According to r²SCAN, RuMn2Cr (Fm-3m) has a formation energy per atom of 0.32 eV atom⁻¹.
At the GGA-PBEsol level, ordered AlP0.75As0.25 (I-42m) shows a lowest zone-center optical phonon frequency (negative if imaginary) of 119.5 1/cm, an average high-frequency dielectric constant of 8.618, an average κL at 300 K of 39.58 W/mK, a basal-plane (⊥ c) lattice thermal conductivity at T = 300 K of 40.52 W/mK, a phonon thermal conductivity along the c-axis at 300 K of 37.70 W/mK and an orientation-averaged phonon thermal conductivity at 300 K for isotopically pure material of 39.58 W/mK.
At the AM05 level, Ni3Sn-type InNi3 (biaxially strained by +3% in the (11-20) plane) shows a near-Fermi-level density of states (DOS, window half-width ≈ 0.2 eV) of 1.246 states/eV per atom, an electron spin polarization in an energy window around EF of -35.35 % and a largest local magnetic moment (spin contribution) of 0.179 μB.
At the GGA-PBEsol level, PbTlRh2Ca (I4mm) (at a pressure of 5 GPa) shows a lowest zone-center optical phonon frequency (negative if imaginary) of 45.21 1/cm.
At the GGA-PBEsol level, AgPdSrK (Amm2) shows a bulk resistivity at room temperature of 28.9 μΩ·cm.
According to GGA-PBEsol, SnSc2Se (R-3m) (at the lattice parameters of Sc2GeSe) has a lowest zone-center optical phonon frequency (negative if imaginary) of 155.8 1/cm.
At the PET-MAD-S 1.6+D3(BJ) (machine-learned potential) level, ordered CaHg0.5Zn0.5S2 (R3m) (remark: without LO-TO splitting) shows a highest Γ-point phonon frequency of 353 1/cm.
At the B1WC level, MgCd2S3 (Immm) shows a computed minimum direct band gap of 1.669 eV.
According to PET-OMAD-S (machine-learned potential), LaCu4Ga (Cmmm) has a Voigt–Reuss–Hill shear modulus of 29.05 GPa, a polycrystalline Young's modulus (Hill) of 79.20 GPa, a VRH Poisson's ratio of 0.363, an isotropic aggregate VP of 4.079 km s⁻¹, a polycrystalline shear wave velocity of 1.890 km s⁻¹ and a Debye temperature from elastic constants of 252.9 K.
According to GFN1-xTB (tight binding), Sn2Ge9C (P3m1) has a lowest zone-center optical phonon frequency (negative if imaginary) of -44.80 1/cm.
At the SevenNet-l3i5 (machine-learned potential) level, Mg3Mo2WRh6 (Cmmm) shows a Voigt–Reuss–Hill shear modulus of 50.68 GPa, a polycrystalline Young's modulus (Hill) of 135.6 GPa, a highest Gamma-point phonon wavenumber of the calculated cell of 306.7 1/cm, an enthalpy of mixing ΔH_mix from the P4/mmm end members MgWRh2 and MgMoRh2 of -9.408 meV/atom, a VRH Poisson's ratio of 0.338 and an isotropic aggregate VP of 4.642 km s⁻¹.
According to optB88-vdW, SnTi2 (I4/mmm) (remark: without LO-TO splitting) has a highest Γ-point phonon frequency of 252 1/cm.
At the AM05 level, ordered Ga0.5Al0.5BSb2 (Pmm2) (biaxially strained by +1% in the (001) plane) shows a strain energy Es of 1.659 meV/atom and a mean in-plane normal stress in the tension-positive convention of 1.186 GPa.
According to MACE-MPA-0 (machine-learned potential), CuAgSr2Se4 (C2/m) has a lowest zone-center optical phonon frequency (negative if imaginary) of -30.80 1/cm.
At the GFN1-xTB (tight binding) level, ordered InP0.25As0.5Sb0.25 (Pmm2) shows a volume per atom of 29.0 Å³ per atom.
At the HSE level, barium disulfide (Immm) shows a lowest zone-center optical phonon frequency (negative if imaginary) of 97.75 1/cm.
At the B1WC level, NbAlCaSrO6 (F-43m) (remark: doubtful: the cell and its end members may not have kept one structure) shows an enthalpy of mixing ΔH_mix from the Fm-3m end members Sr2AlNbO6 and Ca2AlNbO6 of 2.853 meV/atom.
According to PET-MAD-S 1.6 (machine-learned potential), InCuSc2 (P4/mmm) has a lowest zone-center optical phonon frequency (negative if imaginary) of 104.7 1/cm.
According to HSE, chalcopyrite Ga0.5Al0.5As has a computed minimum direct band gap of 2.106 eV.
According to vdW-DF3-opt2, rock-salt InAs (Fm-3m) has a near-Fermi-level density of states (DOS, window half-width ≈ 0.2 eV) of 0.593 states/eV per atom and a ⟨vF⟩ of 8.321 10⁵ m/s.
According to r²SCAN, Al2Mo3Ru3 (R32) has an e-ph resistivity at 300 K (I ∥ ab) of 50.33 μΩ·cm, a phonon-limited resistivity along the c axis at 300 K of 43.40 μΩ·cm, an electron-phonon coupling constant λ of 0.800 and an electronic mean free path ℓ at 300 K of 2.625 nm.
According to OFR2, NiAs-type scandium monotelluride (biaxially strained by -1% in the (11-20) plane) (remark: doubtful) has a ⟨vF⟩ of 3.024 10⁵ m/s.
At the MACE-MPA-0 (machine-learned potential) level, GaCuAuLa (R3m) shows a formation energy per atom of -0.51 eV atom⁻¹.
At the HSE level, molybdenum mononitride (P63/mmc) (biaxially strained by +1.2% in the (10-10) plane) (remark: without LO-TO splitting) shows a highest Γ-point phonon frequency of 619 1/cm.